At the DD-r2SCAN level, substitutional osmium on the silicon site (Os(Si)) in β-silicon nitride (total magnetic moment 1 μB for q = -3 and 2 μB for q = -4) (remark: one charge is never the lowest (negative U); the spin is unsure; an unsure charge correction; such values missed their lab check) shows an E(q = -3, Req of q = -4) − E(q = -3, Req of q = -3) of 1.02 eV, a Huang–Rhys factor in charge state -3, starting from the geometry of charge state -4 of 21, a ħω_eff, charge state q = -3, along the -3/-4 configuration coordinate of 42 meV, an E(q = -4, Req of q = -3) − E(q = -4, Req of q = -4) of 1.13 eV, a Huang–Rhys factor in charge state -4, starting from the geometry of charge state -3 of 22 and a ħω_eff, charge state q = -4, along the -3/-4 configuration coordinate of 45 meV.
At the DD-r2SCAN level, Os on Al's site in alpha-Al2O3 (R-3c) (net spin 2 μB at charge +1 and 1 μB at charge 0) (remark: such values missed their lab check) shows an E(q = +1, Req of q = 0) − E(q = +1, Req of q = +1) of 1.09 eV, a Huang–Rhys factor in charge state +1, starting from the geometry of charge state 0 of 13, a ħω_eff, charge state q = +1, along the +1/0 configuration coordinate of 79 meV, an E(q = 0, Req of q = +1) − E(q = 0, Req of q = 0) of 1.11 eV, a Huang–Rhys factor in charge state 0, starting from the geometry of charge state +1 of 13 and a ħω_eff, charge state q = 0, along the +1/0 configuration coordinate of 78 meV.
At the HISS level, interstitial Ti in monoclinic HfO2 (P21/c) (net spin 0 μB at charge +4 and 1 μB at charge +3) (remark: such values missed their lab check) shows an E(q = +4, Req of q = +3) − E(q = +4, Req of q = +4) of 1.54 eV, a Huang–Rhys factor in charge state +4, starting from the geometry of charge state +3 of 42, a ħω_eff, charge state q = +4, along the +4/+3 configuration coordinate of 32 meV, an E(q = +3, Req of q = +4) − E(q = +3, Req of q = +3) of 1.45 eV, a Huang–Rhys factor in charge state +3, starting from the geometry of charge state +4 of 54 and a ħω_eff, charge state q = +3, along the +4/+3 configuration coordinate of 23 meV.
At the HSE06 hybrid DFT level, Mg on Si's site next to a vacancy of C in 4H-SiC (P63mc) (on the hexagonal site of C and the quasi-cubic site of Si, net spin 1 μB at charge -1 and 0 μB at charge -2, in a metastable form at charge -1) (remark: such values missed their lab check) shows an E(q = -1, Req of q = -2) − E(q = -1, Req of q = -1) of 0.46 eV, a Huang–Rhys factor in charge state -1, starting from the geometry of charge state -2 of 9.4, a ħω_eff, charge state q = -1, along the -1/-2 configuration coordinate of 43 meV, an E(q = -2, Req of q = -1) − E(q = -2, Req of q = -2) of 0.40 eV, a Huang–Rhys factor in charge state -2, starting from the geometry of charge state -1 of 7.9 and a ħω_eff, charge state q = -2, along the -1/-2 configuration coordinate of 43 meV.
According to HISS, substitutional platinum on the gallium site (Pt(Ga)) in wurtzite gallium nitride (total magnetic moment 2 μB for q = +1 and 3 μB for q = 0) (remark: such values missed their lab check) has an E(q = +1, Req of q = 0) − E(q = +1, Req of q = +1) of 0.59 eV, a Huang–Rhys factor in charge state +1, starting from the geometry of charge state 0 of 13, a ħω_eff, charge state q = +1, along the +1/0 configuration coordinate of 39 meV, an E(q = 0, Req of q = +1) − E(q = 0, Req of q = 0) of 0.65 eV, a Huang–Rhys factor in charge state 0, starting from the geometry of charge state +1 of 14 and a ħω_eff, charge state q = 0, along the +1/0 configuration coordinate of 40 meV.
According to DD-r2SCAN, an arsenic-vacancy complex (Va(Si)–As(Si)) in c-silicon (total magnetic moment 0 μB for q = +1 and 1 μB for q = 0) (remark: such values missed their lab check) has an E(q = +1, Req of q = 0) − E(q = +1, Req of q = +1) of 0.13 eV, a Huang–Rhys factor in charge state +1, starting from the geometry of charge state 0 of 11, a ħω_eff, charge state q = +1, along the +1/0 configuration coordinate of 12 meV, an E(q = 0, Req of q = +1) − E(q = 0, Req of q = 0) of 0.14 eV, a Huang–Rhys factor in charge state 0, starting from the geometry of charge state +1 of 10 and a ħω_eff, charge state q = 0, along the +1/0 configuration coordinate of 14 meV.
According to HSE06 hybrid DFT, Cr on Zr's site in monoclinic ZrO2 (P21/c) (net spin 3 μB at charge -1 and 4 μB at charge -2) (remark: such values missed their lab check) has an E(q = -1, Req of q = -2) − E(q = -1, Req of q = -1) of 2.11 eV and an E(q = -2, Req of q = -1) − E(q = -2, Req of q = -2) of 1.23 eV.
At the r2SCAN meta-GGA level, a vacant silicon site (Va(Si)) in alpha-quartz silica (total magnetic moment 0 μB for q = -2 and 1 μB for q = -3) (remark: a lower electronic state was found; an unsure charge correction; from an extrapolated curve; such values missed their lab check) shows an E(q = -3, Req of q = -2) − E(q = -3, Req of q = -3) of 4.05 eV.
According to HSE06 hybrid DFT, substitutional selenium on the oxygen site (Se(O)) in monoclinic InGaZnO₄ (IGZO) (P2/m) (no cation disorder, O site with first shell of 1 Ga + 3 In at mean distance 2.15 Å, net spin moment 0 μB in charge state +4 and 1 μB in charge state +3) (remark: it has rearranged away from the named sites; one charge is never the lowest (negative U); an unsure charge correction; from an extrapolated curve; such values missed their lab check) has an E(q = +3, Req of q = +4) − E(q = +3, Req of q = +3) of 1.49 eV and a Huang–Rhys factor in charge state +3, starting from the geometry of charge state +4 of 62.